Calculated properties

amorphous InGaZnO4 quenched at 270 K/ps, O atom (bonded to 2 In and 1 Zn at 1.88 to 2.07 Å), defect-free, melt-quenched sample 8
functional: LAK on r2SCAN geometries
remark: such values missed their lab check; a learned potential made the glass
¹⁷O quadrupolar coupling constant C_Q: 4.60 MHz

amorphous mixed oxide of indium, gallium and zinc in the atomic proportions 5:1:3, O atom (bonded to 3 In and 1 Zn; 3.83 Å from the defect) at interstitial H (charge +1; as a hydroxyl; nearest metals In at 2.5 Å, In at 2.6 Å, In at 2.7 Å, In at 2.7 Å and In at 3.0 Å)
functional: HSE06 on r2SCAN geometries
remark: such values missed their lab check; a learned potential made the glass
¹⁷O quadrupolar coupling constant C_Q: 3.78 MHz